## monoclinic Li<sub>2</sub>NbO<sub>6</sub>Ta [C2, monoclinic]
DFT-PBE results
remark: doubtful: the cell and its end members may not have kept one structure
mixing energy relative to LiNbO<sub>3</sub> and LiTaO<sub>3</sub> in the C2/m structure: 0.854 meV atom⁻¹